Task: estimate the HSE06 result for Y substituting for Sr in antiperovskite Sr3SnO (Pm-3m) (1 in 21).
Answer: calculated HOMO-LUMO energy gap ΔE_HL 0.000 eV